DFT results

When the (001) surface of Ni2AuSn (Cmcm) (8.6 Å film) is calculated with vdW-DF-cx (remark: doubtful: it includes the strain energy of another functional's geometry), the E_surf is 1.55 J m-2.
We ran PET-OMAD-S (machine-learned potential) on the (10-10) face of Zr₂AlN MAX phase (d_slab = 11.2 Å) and found that its E_surf is 2.15 J m-2.
When the (11-20) surface of InAlSb2 (R3m) (4.5 Å film) is calculated with revTPSS (remark: doubtful: it includes the strain energy of another functional's geometry), the E_surf is 0.38 J m-2.
We ran SevenNet-l3i5 (machine-learned potential) on the (10-10) surface of HfTi2N3 (P-3m1) (7.9 Å film) and found that its E_surf is 2.29 J m-2.
We ran DFT (PBEsol) on the (110) face of elpasolite-type Cs₂AgInF₆ (d_slab = 12.7 Å) and found that its E_surf is 0.30 J m-2.
We ran PW91 on the (100) face of tetragonal Al1 B2 N3 (I-4m2, #119) (d_slab = 4.1 Å) (remark: doubtful: it includes the strain energy of another functional's geometry) and found that its E_surf is 2.36 J m-2.
We ran Stillinger-Weber (force field) on the (11-20) face of rhombohedral ordered Cd₀.₅Zn₀.₅Se₀.₅Te₀.₅ (R3m, #160) (d_slab = 8.6 Å) and found that its E_surf is 0.75 J m-2.
We ran PET-OMAD-S (machine-learned potential) on the (0001) surface of D024 HfPd3 (P63/mmc) (16.3 Å film) and found that its E_surf is 1.68 J m-2.
When the (100) face of monoclinic ordered ZnS₀.₆Te₀.₄ (C2, #5) (d_slab = 8.9 Å) is calculated with SevenNet-0 (machine-learned potential), the E_surf is 0.51 J m-2.
When the (110) face of cubic Al1 Co1 Cu1 (F-43m, #216) (d_slab = 7.9 Å) is calculated with DFT (r2SCAN) (remark: doubtful: it includes the strain energy of another functional's geometry), the E_surf is 0.90 J m-2.
We ran DFT (r2SCAN) on the (100) face of tetragonal Co2 Ni1 Si6 (I4/mmm, #139) (d_slab = 3.8 Å) (remark: doubtful: it includes the strain energy of another functional's geometry) and found that its E_surf is 1.72 J m-2.
We ran DFT (r2SCAN) on the (100) face of orthorhombic Ge1 Ir1 Pt1 Si1 (Pmn2₁, #31) (d_slab = 10.8 Å) and found that its E_surf is 1.81 J m-2.
When the (010) face of orthorhombic FeSb₂ (iron diantimonide) (Pnnm, #58) (d_slab = 12.9 Å) is calculated with SevenNet-0 (machine-learned potential), the E_surf is 0.93 J m-2.
We ran DFT (PBEsol) on the (100) face of orthorhombic C1 Si3 (Pmn2₁, #31) (d_slab = 8.4 Å) and found that its E_surf is 1.35 J m-2.
We ran Stillinger-Weber (force field) on the (110) surface of beta-HgS (F-43m) (22.9 Å film) and found that its E_surf is 0.66 J m-2.
We ran LAK on the (001) face of orthorhombic Al1 N3 Sc2 (Immm, #71) (d_slab = 4.6 Å) (remark: doubtful: it includes the strain energy of another functional's geometry) and found that its E_surf is 3.17 J m-2.
When the (100) face of tetragonal Ag1 O1 P1 Th1 (P4/nmm, #129) (d_slab = 5.9 Å) is calculated with MACE-MPA-0 (machine-learned potential), the E_surf is 1.34 J m-2.
We ran DFT (r2SCAN) on the (10-10) face of trigonal S1 Sn3 Te2 (P-3m1, #164) (d_slab = 3.7 Å) (remark: doubtful: it includes the strain energy of another functional's geometry) and found that its E_surf is 0.46 J m-2.
We ran DFT (PBE) on the (100) surface of TiMoGeSi3 (C2) (8.3 Å film) (remark: doubtful: it includes the strain energy of another functional's geometry) and found that its E_surf is 1.69 J m-2.
We ran DFT (PBEsol) on the (10-10) face of trigonal Fe1 Mn1 Te2 (P-3m1, #164) (d_slab = 14.1 Å) and found that its E_surf is 0.77 J m-2.
We ran PET-OMat-S (machine-learned potential) on the (110) surface of Pb2SSe (P2/m) (11.0 Å film) and found that its E_surf is 0.36 J m-2.
When the (11-20) face of hexagonal C1 Ge3 (P-6m2, #187) (d_slab = 5.4 Å) is calculated with DFT-LDA (remark: doubtful: it includes the strain energy of another functional's geometry), the E_surf is 0.51 J m-2.
We ran DFT-LDA on the (110) face of face-centered cubic cobalt metal (d_slab = 5.0 Å) (remark: doubtful: it includes the strain energy of another functional's geometry) and found that its E_surf is 3.03 J m-2. As measured, Co (Fm-3m) has a mean surface energy of 2.282 J/m² (high temperature, near melting point).
We ran PET-OMat-S (machine-learned potential) on the (11-20) face of rhombohedral Ag1 Mg1 (R-3m, #166) (d_slab = 6.0 Å) and found that its E_surf is 0.75 J m-2.